Computed values

Crystal, System, Method, Remark, Energy relative to the wurtzite film [meV per formula unit]
"h-BN-like GaN with 8.33% La substitution on the cation sublattice, layers constrained to be planar", "on a wurtzite-phase (0001) template at -1% epitaxial strain, single quasirandom Ga44La4N48 supercell", LDA, not checked against measurements, 535.8
layered hexagonal (held flat) GaN with Sc on 50% of the cation sites, "clamped to the wurtzite phase's (0001) plane at -3% biaxial strain, one quasi-random Ga24Sc24N48 cell", r2SCAN, not checked against measurements, 380.5
layered hexagonal (held flat) Al0.75Sc0.25N with B on 8.33% of the cation sites, "clamped to the wurtzite phase's (0001) plane at +1% biaxial strain, one quasi-random Al32Sc12B4N48 cell", PBEsol, not checked against measurements, 138.8
"h-BN-like AlN with 8.33% La substitution on the cation sublattice, layers constrained to be planar", "on a wurtzite-phase (0001) template at -3% epitaxial strain, single quasirandom Al44La4N48 supercell", r2SCAN, not checked against measurements, 565.7
"h-BN-like GaN with 16.7% Gd substitution on the cation sublattice, layers constrained to be planar", "on a wurtzite-phase (0001) template at 0% epitaxial strain, single quasirandom Ga40Gd8N48 supercell", r2SCAN, not checked against measurements, 450.2
layered hexagonal (held flat) AlN with B on 16.7% of the cation sites, "clamped to the wurtzite phase's (0001) plane at -2% biaxial strain, one quasi-random Al40B8N48 cell", HSE06 on r²SCAN+rVV10 geometries, not checked against measurements, 433.5
"h-BN-like AlN with 16.7% Lu substitution on the cation sublattice, layers constrained to be planar", "on a wurtzite-phase (0001) template at 0% epitaxial strain, single quasirandom Al40Lu8N48 supercell", HSE06 on r²SCAN+rVV10 geometries, not checked against measurements, 387.4
"h-BN-like Al0.67Sc0.33N with 8.33% B substitution on the cation sublattice, layers constrained to be planar", "on a wurtzite-phase (0001) template at +3% epitaxial strain, single quasirandom Al28Sc16B4N48 supercell", HSE06 on r²SCAN+rVV10 geometries, not checked against measurements, 121.7
"h-BN-like AlN with 8.33% Sc substitution on the cation sublattice, layers constrained to be planar", "on a wurtzite-phase (0001) template at 0% epitaxial strain, single quasirandom Al44Sc4N48 supercell", r²SCAN+rVV10, not checked against measurements, 379.1
"h-BN-like GaN with 33.3% Sc substitution on the cation sublattice, layers constrained to be planar", "on a wurtzite-phase (0001) template at -3% epitaxial strain, single quasirandom Ga32Sc16N48 supercell", r2SCAN, not checked against measurements, 490.3
layered hexagonal (held flat) AlN with B on 4.17% of the cation sites, "clamped to the wurtzite phase's (0001) plane at -1% biaxial strain, one quasi-random Al46B2N48 cell", HSE06 on r²SCAN+rVV10 geometries, not checked against measurements, 493.5
layered hexagonal (held flat) AlN with In on 16.7% of the cation sites, "clamped to the wurtzite phase's (0001) plane at +1% biaxial strain, one quasi-random Al40In8N48 cell", HSE06 on r²SCAN+rVV10 geometries, not checked against measurements, 432.5
"h-BN-like Al0.75Sc0.25N with 16.7% La substitution on the cation sublattice, layers constrained to be planar", "on a wurtzite-phase (0001) template at +2% epitaxial strain, single quasirandom Al28Sc12La8N48 supercell", r2SCAN, not checked against measurements, 225.7
layered hexagonal (held flat) AlN with Mg on 16.7% of the cation sites and Ta on 8.33% of the cation sites, "clamped to the wurtzite phase's (0001) plane at +3% biaxial strain, one quasi-random Al36Mg8Ta4N48 cell", r2SCAN, not checked against measurements, 130.8
layered hexagonal (held flat) AlN with La on 16.7% of the cation sites, "clamped to the wurtzite phase's (0001) plane at -2% biaxial strain, one quasi-random Al40La8N48 cell", LDA, not checked against measurements, 476.2
layered hexagonal (held flat) GaN with Gd on 8.33% of the cation sites, "clamped to the wurtzite phase's (0001) plane at 0% biaxial strain, one quasi-random Ga44Gd4N48 cell", r2SCAN, not checked against measurements, 503.6
"h-BN-like GaN with 16.7% B substitution on the cation sublattice, layers constrained to be planar", "on a wurtzite-phase (0001) template at -1% epitaxial strain, single quasirandom Ga40B8N48 supercell", HSE06 on r²SCAN+rVV10 geometries, not checked against measurements, 417.8
"h-BN-like Al0.75Sc0.25N with 8.33% Y substitution on the cation sublattice, layers constrained to be planar", "on a wurtzite-phase (0001) template at -1% epitaxial strain, single quasirandom Al32Sc12Y4N48 supercell", LDA, not checked against measurements, 297.3
layered hexagonal (held flat) Al0.75Sc0.25N with La on 8.33% of the cation sites, "clamped to the wurtzite phase's (0001) plane at +2% biaxial strain, one quasi-random Al32Sc12La4N48 cell", PBEsol, not checked against measurements, 183.1
"h-BN-like AlN with 16.7% Gd substitution on the cation sublattice, layers constrained to be planar", "on a wurtzite-phase (0001) template at -1% epitaxial strain, single quasirandom Al40Gd8N48 supercell", r2SCAN, not checked against measurements, 490.6
"h-BN-like Al0.67Sc0.33N with 8.33% Ga substitution on the cation sublattice, layers constrained to be planar", "on a wurtzite-phase (0001) template at -1% epitaxial strain, single quasirandom Al28Sc16Ga4N48 supercell", r²SCAN+rVV10, not checked against measurements, 314.2
"h-BN-like GaN with 25% Sc substitution on the cation sublattice, layers constrained to be planar", "on a wurtzite-phase (0001) template at +3% epitaxial strain, single quasirandom Ga36Sc12N48 supercell", r²SCAN+rVV10, not checked against measurements, 237.3
"h-BN-like AlN with 8.33% Gd substitution on the cation sublattice, layers constrained to be planar", "on a wurtzite-phase (0001) template at +1% epitaxial strain, single quasirandom Al44Gd4N48 supercell", PBEsol, not checked against measurements, 314.1
"h-BN-like AlN with 33.3% Gd substitution on the cation sublattice, layers constrained to be planar", "on a wurtzite-phase (0001) template at +3% epitaxial strain, single quasirandom Al32Gd16N48 supercell", r2SCAN, not checked against measurements, 238.5
"AlN, layered hexagonal, buckling suppressed by constraint, cation-site dopants Ca (8.33%) and Si (8.33%)", "on a wurtzite-phase (0001) template at +3% epitaxial strain, single quasirandom Al40Ca4Si4N48 supercell", r2SCAN, not checked against measurements, 262.5
"h-BN-like AlN with 8.33% In substitution on the cation sublattice, layers constrained to be planar", "on a wurtzite-phase (0001) template at +2% epitaxial strain, single quasirandom Al44In4N48 supercell", r²SCAN+rVV10, not checked against measurements, 326.2
"h-BN-like GaN with 16.7% Sc substitution on the cation sublattice, layers constrained to be planar", "on a wurtzite-phase (0001) template at +2% epitaxial strain, single quasirandom Ga40Sc8N48 supercell", HSE06 on r²SCAN+rVV10 geometries, not checked against measurements, 355.8
"h-BN-like AlN with 50% Sc substitution on the cation sublattice, layers constrained to be planar", "on a wurtzite-phase (0001) template at -3% epitaxial strain, single quasirandom Al24Sc24N48 supercell", r2SCAN, not checked against measurements, 284.5
"h-BN-like GaN with 8.33% Y substitution on the cation sublattice, layers constrained to be planar", "on a wurtzite-phase (0001) template at +2% epitaxial strain, single quasirandom Ga44Y4N48 supercell", r²SCAN+rVV10, not checked against measurements, 416.5
layered hexagonal (held flat) GaN with La on 33.3% of the cation sites, "clamped to the wurtzite phase's (0001) plane at +3% biaxial strain, one quasi-random Ga32La16N48 cell", PBEsol, not checked against measurements, 254.1
"h-BN-like AlN with 16.7% Y substitution on the cation sublattice, layers constrained to be planar", "on a wurtzite-phase (0001) template at 0% epitaxial strain, single quasirandom Al40Y8N48 supercell", LDA, not checked against measurements, 364.3
"h-BN-like GaN with 33.3% Y substitution on the cation sublattice, layers constrained to be planar", "on a wurtzite-phase (0001) template at -3% epitaxial strain, single quasirandom Ga32Y16N48 supercell", r²SCAN+rVV10, not checked against measurements, 418.4